DFT results

Compound; System; Theory; Remark; log10 of the ratio of the uptake rate on W(110) to that on Si3N4 at 250 °C; log10 of the ratio of the uptake rate on W(110) to that on Si3N4 at 400 °C; log10 of the ratio of the uptake rate on W(110) to that on Si3N4 at 550 °C
bare W(110) vs. amorphous Si3N4 (4.3 nm⁻² NH2, 4.3 nm⁻² NH); "initial uptake of SiH2I2 after the inhibitor (dimethylamino)trimethylsilane (100 Pa; a layer with a one-molecule gap in each cell wherever it stays), at 10 Pa precursor"; transition-state theory on optB88-vdW//r²SCAN+rVV10 (no better than guessing on published processes); "r2SCAN+rVV10 missed its lab check on sticking probabilities; first steps on ideal surfaces, not a film's selectivity; one patch of a glass that a learned potential made; the slab has a lower form; this approach missed its lab check on selectivity; uptake on W(110) may be too high"; 1.0; 2.1; 2.7